| compound | case | method | remark | decrease in IR intensity per cell (single-line equivalent, matched by peak height) [km/mol] |
|---|---|---|---|---|
| amorphous SiO2 with a surface OH density of 4.1 nm⁻² | loss peak (mostly the O-H stretch of hydrogen-bonded OH bonded to Si) in the infrared difference spectrum (after less before, reacting groups only, field normal to the surface, 20 cm-1 line width) of the step O-H* + O-Ru(C5H5)* → (O)2Ru* + CpH (earlier: RuCp2 binds at O-H and loses Cp as CpH), computational cell 1.5 nm² in area | r2SCAN+rVV10 | not checked against measurements; one small patch, and a learned potential made the glass; the product may have lower forms | 9.4 |